Calculations on trigonal hafnium disulfide (0001) on a tetragonal InGaSb₂(112) [zincblende (110)] substrate with r2SCAN+rVV10 with HSE06 band edges yield a valence-band offset (HfS₂ minus InGaSb₂) of -1.77 eV and a conduction-band offset (HfS₂ minus InGaSb₂) of -0.04 eV.
Calculations on orthorhombic molybdenum trioxide (100) on an orthorhombic germanium selenide (001) substrate with r2SCAN+rVV10 with HSE06 band edges yield a valence-band offset (MoO₃ minus GeSe) of -2.67 eV and a conduction-band offset (MoO₃ minus GeSe) of -0.79 eV.
Calculations on cubic zirconia(110) on a cubic gallium arsenide (110) substrate with r2SCAN+rVV10 with HSE06 band edges yield a valence-band offset (ZrO₂ minus GaAs) of -2.68 eV and a conduction-band offset (ZrO₂ minus GaAs) of 1.01 eV.
With r2SCAN+rVV10 with HSE06 band edges, we obtain for P21/c La2Si2O7(011) on I4/mmm Ba4Sb2O(001) a valence-band offset (La₂Si₂O₇ minus Ba₄Sb₂O) of -4.61 eV and a conduction-band offset (La₂Si₂O₇ minus Ba₄Sb₂O) of 1.39 eV.
With r2SCAN+rVV10 with HSE06 band edges, we obtain for hexagonal boron nitride (0001) on an orthorhombic barium metasilicate (001) substrate a valence-band offset (BN minus BaSiO₃) of 1.09 eV and a conduction-band offset (BN minus BaSiO₃) of 0.15 eV.
Calculations on cubic cadmium sulfide (110) on an orthorhombic strontium pyroniobate (010) substrate with r2SCAN+rVV10 with HSE06 band edges yield a valence-band offset (CdS minus Sr₂Nb₂O₇) of 2.12 eV and a conduction-band offset (CdS minus Sr₂Nb₂O₇) of 0.18 eV.
With r2SCAN+rVV10 with HSE06 band edges, we obtain for orthorhombic YCuS₂(101) on an orthorhombic RbO(011) substrate a valence-band offset (YCuS₂ minus RbO) of -1.53 eV and a conduction-band offset (YCuS₂ minus RbO) of -2.38 eV.
With r2SCAN+rVV10 with HSE06 band edges, we obtain for cubic germanium(100) on a rhombohedral KLaTe₂(011̄2) substrate a valence-band offset (Ge minus KLaTe₂) of 1.46 eV and a conduction-band offset (Ge minus KLaTe₂) of 0.17 eV.
With r2SCAN+rVV10 with HSE06 band edges, we obtain for hexagonal sodium antimonide (101̄1) on a monoclinic hafnium oxide (101̄) substrate a valence-band offset (Na₃Sb minus HfO₂) of 3.84 eV and a conduction-band offset (Na₃Sb minus HfO₂) of -0.93 eV.
With r2SCAN+rVV10 with HSE06 band edges, we obtain for cubic indium phosphide (110) on a cubic potassium tantalate (110) substrate a valence-band offset (InP minus KTaO₃) of 3.37 eV and a conduction-band offset (InP minus KTaO₃) of 1.32 eV.
Calculations on P-3m1 BaMg2Sb2(10-11) on Pmn21 Te2SO7(010) with r2SCAN+rVV10 with HSE06 band edges yield a valence-band offset (BaMg₂Sb₂ minus Te₂SO₇) of 4.54 eV and a conduction-band offset (BaMg₂Sb₂ minus Te₂SO₇) of 0.88 eV.
With r2SCAN+rVV10 with HSE06 band edges, we obtain for rhombohedral germanium telluride (112̄0) on an α-Bi₂Ti₄O₁₁(201) substrate a valence-band offset (GeTe minus Bi₂Ti₄O₁₁) of 3.23 eV and a conduction-band offset (GeTe minus Bi₂Ti₄O₁₁) of 0.38 eV.
Calculations on hexagonal KSnAs(101̄0) on a cubic cesium lead chloride (100) substrate with r2SCAN+rVV10 with HSE06 band edges yield a valence-band offset (KSnAs minus CsPbCl₃) of 0.97 eV.
Calculations on tetragonal barium triselenide (001) on a pyrochlore lanthanum zirconate (110) substrate with r2SCAN+rVV10 with HSE06 band edges yield a valence-band offset (BaSe₃ minus La₂Zr₂O₇) of 1.26 eV and a conduction-band offset (BaSe₃ minus La₂Zr₂O₇) of -2.43 eV.
With r2SCAN+rVV10 with HSE06 band edges, we obtain for tetragonal bismuth oxyfluoride (001) on an orthorhombic dicalcium silicide (001) substrate a valence-band offset (BiOF minus Ca₂Si) of -3.91 eV.
With r2SCAN+rVV10 with HSE06 band edges, we obtain for cubic strontium sulfide (100) on an orthorhombic indium phosphate (112) substrate a valence-band offset (SrS minus InPO₄) of 1.95 eV and a conduction-band offset (SrS minus InPO₄) of 0.84 eV.